Computed values

Q: What does HSE give for NaHCl2 [Pnnm] (+3% uniaxial strain along [010])?
A: The me* is 0.43 m_0.

Task: estimate the r²SCAN+D3(BJ) result for C4H20B4Cl2P2O6 [P-1] (remark: doubtful).
Answer: me* 8.54 m_0